Compound; Symmetry; Case; Theory; Remark; Fermi contact hyperfine coupling a_iso of ¹⁷O [MHz]; ¹⁷O dipolar hyperfine coupling T (A∥ = a_iso + 2T) [MHz]; Oxygen-17 quadrupole coupling constant (QCC) [MHz]; Site spin magnetisation (Voronoi-cell integration) [electrons]
monoclinic HfO2; P21/c; In on Hf's site next to N on O's site, charge -1, spin 1/2, on the O site with 3 Hf at a mean 2.08 Å, about C1 symmetry, nucleus: O with 4 Hf at 2.13 to 2.25 Å, 2.94 Å from the atom with the most spin; DD-PBE0 on HSE06 geometries; this charge is never the stable one; -5.82; -2.55; -0.66; 0.015